SCAN0 run on Al10AsIn2P7Sb4 (space group Cm) finished: calculated band gap = 1.61 eV
optB88-vdW run on AgO6OsTa (space group P312) finished: calculated band gap = 0.00 eV